Computed values

We ran DFT (PBEsol) on Li6TaNb2O6 in P-31m (remark: doubtful: the cell and its end members may not have kept one structure) and found that its E_mix (ref. Li2TaO2 and Li2NbO2, both P-3m1) is -1.302 meV per atom.